PBEsol ΔSCF on r²SCAN+rVV10 geometries gives an N atom (in a molecule with no bond to the surface; bonded to H, C and N; donating an H bond to O) of intact adsorbed 1,2,4-triazole on α-cristobalite SiO2(101) with 2.4 OSiMe3 and 2.4 OH per nm² (coverage 0.61 per nm²) (remark: not checked against measurements; one of several forms of this termination) a core-level N 1s binding-energy shift (relative to N bonded to H, C and N in gaseous triazole) of -1.45 eV.